crystal, case, functional, remark, TS bond length of the reacting Ru–O pair [Å], TS bond length of the reacting Ru–C pair [Å]
methylated amorphous SiO2 with 2.8 Si-CH3/nm² and 1.4 OH/nm² (model of SiOCH), "reaction [C4H7O2]* + Ru(tmm)(CO)3 → [C4H7O2]Ru(tmm)(CO)2* + CO (Ru(tmm)(CO)3 = tricarbonyl(trimethylenemethane)ruthenium) at a full inhibitor layer of butanoic acid (bound by nPrCOOH + OH* → C4H7O2* + H2O; 0.7 per nm²), 1.45 nm² surface unit cell", r²SCAN+rVV10, an unconfirmed saddle; one patch of a glass that a learned potential made; the slab may have a lower form, 2.66, 2.68